DFT results

Within r2SCAN+rVV10, the reaction B2H6(g) → BH3* + BH3(g) (dissociative adsorption) at the two atoms of one dimer (bare Si and bare Si) on otherwise Br-covered Si(001) with a (2×1) reconstruction (A = 2.36 nm² per surface cell) is found to have a d(B-Si) of the new bond, product of 2.26 Å.